When the reaction AlEt3 → AlEt2* + Et* (AlEt3 = triethylaluminium) at a full inhibitor layer of aniline (bound by aniline → C6H6N* + ½ H2; 1.9 per nm²) on pristine Ru(0001) (1.57 nm² periodic slab model) is calculated with optB88-vdW//r2SCAN+rVV10 (remark: not checked against measurements; from a constrained structure, not a true saddle), the transition-state energy (relative to the separated reactants) is -0.90 eV and the activation barrier (from the adsorbed state) is 0.89 eV. We ran HSE06-D3(BJ)//r2SCAN+rVV10 on the reaction [C5H15N2Si]* + Ru(tmm)(CO)3 → [C5H15N2Si]Ru(tmm)(CO)2* + CO (Ru(tmm)(CO)3 = tricarbonyl(trimethylenemethane)ruthenium) at a full inhibitor layer of tris(dimethylamino)(methyl)silane (bound by SiMe(NMe2)3 + H* → SiC5H15N2* + C2H7N; 0.7 per nm²) on methylated amorphous SiO<sub>2</sub> as a model for SiOCH, with 2.8 Si–CH<sub>3</sub> nm⁻² and 1.4 OH nm⁻² (1.45 nm² periodic slab model) (remark: not checked against measurements; an unconfirmed saddle; one patch of a glass that a learned potential made; the slab may have a lower form) and found that its transition-state energy (relative to the separated reactants) is 1.51 eV and its activation barrier (from the adsorbed state) is 2.14 eV.